Simulation summary

r²SCAN+rVV10 gives monoclinic C₈H₂CdCl₂O₄ [P2₁/c] a mean Bader effective charge Q_B of Cd of 1.43 e, a mean Bader effective charge Q_B of H of 0.13 e, a mean Bader effective charge Q_B of C of 0.46 e, a mean Bader effective charge Q_B of O of -1.24 e and a mean Bader effective charge Q_B of Cl of -0.19 e.
r2SCAN meta-GGA predicts that cubic SrFeGa₃ [Pm3̄m] has a modulus of rigidity (G) of 35.4 GPa, a Young's modulus (Y) of 90.1 GPa, a transverse contraction ratio of 0.27, a density of 5.81 g cm⁻³, a bulk modulus B of 66.5 GPa and a universal anisotropic index of 4.0.
HSE06 hybrid DFT gives rhombohedral Na₂NbBr₆ [R3̄] a calculated energy band gap of 1.39 eV.
r2SCAN meta-GGA predicts that tetragonal CmMnSbO [P4/nmm] has a per-atom curium 6d orbital population (occupied states) of 1.4, an occupied Cm 6d band center relative to the VBM of -4.45 eV, a per-atom curium 5f orbital population (occupied states) of 7.1, an occupied Cm 5f band center relative to the VBM of -3.19 eV, a Mn 3d orbital occupancy per atom of 5.5 and a Mn 3d-band center vs. VBM (occupied states) of -3.29 eV.